Computed values

Q: What does scalar-relativistic Hartree-Fock give for an isolated pair of neutral He and Y atoms (lowest electronic state found, classical scattering by the repulsive part of the potential, by centre-of-mass energy) (remark: not checked against measurements)?
A: The MTCS at 100 eV is 1.70 Å², the MTCS at 300 eV is 0.819 Å², the MTCS at 1000 eV is 0.308 Å² and the MTCS at 3000 eV is 0.105 Å².

Task: estimate the scalar-relativistic ωB97M-V result for a pair of neutral Mg and Ca atoms in vacuum (energies in the center-of-mass system, classical scattering by the repulsive branch of the lowest state identified) (remark: not checked against measurements).
Answer: MTCS at 100 eV 3.26 Å², MTCS at 300 eV 1.63 Å², MTCS at 1000 eV 0.723 Å² and MTCS at 3000 eV 0.305 Å²

Task: estimate the scalar-relativistic Hartree-Fock result for a pair of neutral Be and Hf atoms in vacuum (energies in the center-of-mass system, classical scattering by the repulsive branch of the lowest state identified) (remark: not checked against measurements).
Answer: MTCS at 100 eV 2.40 Å², MTCS at 300 eV 1.32 Å², MTCS at 1000 eV 0.612 Å² and MTCS at 3000 eV 0.269 Å²

Task: estimate the scalar-relativistic CCSD(T) result for a pair of neutral Sn and Bi atoms in vacuum (energies in the center-of-mass system, classical scattering by the repulsive branch of the lowest state identified) (remark: not checked against measurements).
Answer: MTCS at 100 eV 5.99 Å² and MTCS at 300 eV 3.98 Å²

Q: What does scalar-relativistic CCSD(T) give for a pair of neutral Fe and As atoms in vacuum (energies in the center-of-mass system, classical scattering by the repulsive branch of the lowest state identified) (remark: not checked against measurements; less sure, as one determinant describes the pair poorly)?
A: The MTCS at 100 eV is 3.67 Å², the MTCS at 300 eV is 2.30 Å² and the MTCS at 1000 eV is 1.21 Å².

Task: estimate the scalar-relativistic MP2 result for a pair of neutral He and Ne atoms in vacuum (energies in the center-of-mass system, classical scattering by the repulsive branch of the lowest state identified) (remark: the same calculation in r2SCAN missed its lab check on noble gases' repulsion below 80 eV).
Answer: MTCS at 100 eV 0.807 Å², MTCS at 300 eV 0.312 Å², MTCS at 1000 eV 0.101 Å² and MTCS at 3000 eV 0.0279 Å²

Task: estimate the scalar-relativistic PBE0 result for a pair of neutral In and Ir atoms in vacuum (energies in the center-of-mass system, classical scattering by the repulsive branch of the lowest state identified) (remark: not checked against measurements).
Answer: MTCS at 100 eV 5.53 Å², MTCS at 300 eV 3.64 Å², MTCS at 1000 eV 2.10 Å² and MTCS at 3000 eV 1.19 Å²

Q: What does scalar-relativistic LDA give for an isolated pair of neutral Cu atoms (lowest electronic state found, classical scattering by the repulsive part of the potential, by centre-of-mass energy) (remark: not checked against measurements)?
A: The MTCS at 100 eV is 3.43 Å², the MTCS at 300 eV is 2.16 Å², the MTCS at 1000 eV is 1.14 Å² and the MTCS at 3000 eV is 0.588 Å².

Task: estimate the scalar-relativistic r2SCAN result for a pair of neutral Pd and Ag atoms in vacuum (energies in the center-of-mass system, classical scattering by the repulsive branch of the lowest state identified) (remark: not checked against measurements).
Answer: MTCS at 100 eV 5.09 Å², MTCS at 300 eV 3.27 Å², MTCS at 1000 eV 1.85 Å² and MTCS at 3000 eV 1.03 Å²

Q: What does scalar-relativistic LDA give for a pair of neutral Na and Ar atoms in vacuum (energies in the center-of-mass system, classical scattering by the repulsive branch of the lowest state identified) (remark: not checked against measurements)?
A: The MTCS at 100 eV is 2.80 Å², the MTCS at 300 eV is 1.44 Å², the MTCS at 1000 eV is 0.666 Å² and the MTCS at 3000 eV is 0.266 Å².

Q: What does scalar-relativistic MP2 give for a pair of neutral K and Hg atoms in vacuum (energies in the center-of-mass system, classical scattering by the repulsive branch of the lowest state identified) (remark: not checked against measurements)?
A: The MTCS at 100 eV is 4.67 Å², the MTCS at 300 eV is 2.84 Å² and the MTCS at 1000 eV is 1.55 Å².

Task: estimate the scalar-relativistic CCSD(T) result for an isolated pair of neutral P and Sb atoms (lowest electronic state found, classical scattering by the repulsive part of the potential, by centre-of-mass energy) (remark: not checked against measurements; less sure, as one determinant describes the pair poorly; the basis may hold a barely bound electron too tightly).
Answer: MTCS at 3000 eV 0.616 Å²

Task: estimate the scalar-relativistic LDA result for a pair of neutral He and Sr atoms in vacuum (energies in the center-of-mass system, classical scattering by the repulsive branch of the lowest state identified) (remark: not checked against measurements).
Answer: MTCS at 100 eV 1.69 Å², MTCS at 300 eV 0.806 Å², MTCS at 1000 eV 0.298 Å² and MTCS at 3000 eV 0.103 Å²

Task: estimate the scalar-relativistic Hartree-Fock result for an isolated Sr⁰–Sr⁰ atom pair (energies in the center-of-mass system, classical scattering by the repulsive branch of the lowest state identified) (remark: not checked against measurements).
Answer: MTCS at 100 eV 5.49 Å², MTCS at 300 eV 3.19 Å², MTCS at 1000 eV 1.61 Å² and MTCS at 3000 eV 0.833 Å²

Task: estimate the scalar-relativistic CCSD(T) result for a pair of neutral K and Zn atoms in vacuum (energies in the center-of-mass system, classical scattering by the repulsive branch of the lowest state identified) (remark: not checked against measurements).
Answer: MTCS at 100 eV 3.48 Å², MTCS at 300 eV 1.98 Å², MTCS at 1000 eV 1.03 Å² and MTCS at 3000 eV 0.505 Å²

Q: What does scalar-relativistic CCSD(T) give for a pair of neutral Xe and Os atoms in vacuum (energies in the center-of-mass system, classical scattering by the repulsive branch of the lowest state identified) (remark: not checked against measurements; less sure, as one determinant describes the pair poorly)?
A: The MTCS at 100 eV is 5.87 Å², the MTCS at 300 eV is 3.85 Å², the MTCS at 1000 eV is 2.22 Å² and the MTCS at 3000 eV is 1.24 Å².